Calculated properties

crystal  symmetry  method  result
triclinic Cs2TeI2Cl4  P-1, no. 2  r2SCAN+rVV10  magnetization M 0.00 μ_B/atom
tetragonal terbium zirconium antimonide TbZrSb  I4/mmm, no. 139  r2SCAN+rVV10  theoretical density 8.18 g/cm³; energy above the lowest-energy combination of other phases -18 meV/atom; D(E_F) 0.93 per eV per atom
tetragonal GeTe2  I-42d, no. 122  r2SCAN+rVV10  V/N 33.9 Å³/atom
triclinic silver gold oxide AgAu3O6  P1, no. 1  r2SCAN+rVV10  magnetization M 0.00 μ_B/atom
Ca3AgAl5  P-3m1  isotropic Eliashberg theory in r2SCAN  r2SCAN superconducting transition temperature from isotropic Eliashberg theory 0.2 K
orthorhombic barium cadmium oxide Ba2CdO3  Immm, no. 71  DFT (r2SCAN)  V/N 18.8 Å³/atom
Pa3Ru3Ga8  Immm  DFT (r2SCAN)  V/N 17.9 Å³/atom
trigonal silver cadmium tantalum fluoride AgCd2TaF6  P-31m, no. 162  r2SCAN+rVV10  formation energy per atom -2.43 eV/atom